First-principles data

[PBEsol] Al4Ni2Co (#166) (remark: without LO-TO splitting): top zone-centre optical mode = 372 cm^-1
[r2SCAN] (010)-oriented Y6SbTe3S2 surface (#12), 6.2 Å thick layer: vacuum work function = 2.60 eV
[HSE06] (10-11)-oriented AlPt2Ba2 surface (#166), 15.0 Å thick layer (remark: doubtful: the cells may differ in a second way, such as a distortion that only some of them made, so their differences needn't come from the stated change): vacuum work function = 2.84 eV
[HSE06] Co2BaB2 (#139) (remark: doubtful: it includes the strain energy of another functional's geometry): ΔEf = -0.03 eV/atom